Computed values

A surface Ti atom (bonded to 5 O, and to O of the adsorbate; 0.8 Å below the adsorbate-free surface's top heavy atom) beside intact adsorbed CoCp(CO)2 on bare TiO₂ anatase (101) surface (coverage 0.86 per nm²) was studied in HSE06 ΔSCF on r2SCAN+rVV10 geometries (remark: its lab check passed, but had no case like this; less sure, as electrons probably drifted into a level that the hole pulls down; less sure for a transition metal in a compound), where its Ti 2p3/2 CLS relative to the substrate component equals -0.25 eV.